Ga2In2SSe3 [Pm], -1% biaxial strain parallel to (001) / r2SCAN+D3(BJ) / frequency of the lowest Γ-point optical mode (negative values denote imaginary frequencies) 48.84 cm^-1
C38-type manganese aluminum germanide, under 15 GPa / PET-OMat-S (machine-learned potential) / frequency of the lowest Γ-point optical mode (negative values denote imaginary frequencies) 140.0 cm^-1
Au3Cu5 [Cmmm], +1.2% biaxial strain in the (001) plane / DFT (r2SCAN) / frequency of the lowest Γ-point optical mode (negative values denote imaginary frequencies) 63.75 cm^-1
Co2NbZr2 [Immm], +2.4% biaxial strain parallel to (001) / MACE-MPA-0 (machine-learned potential) / frequency of the lowest Γ-point optical mode (negative values denote imaginary frequencies) 84.61 cm^-1